* Si: silicon with 1 Sb added and 3 Si removed, in charge state +1, structure e19e3b: PBEsol ΔE vs. initial structure -0.53 eV
* tetragonal GaLiO4Sn (P4_122, No. 91): G0W0@r2SCAN calculated fundamental band gap from G₀W₀ 4.89 eV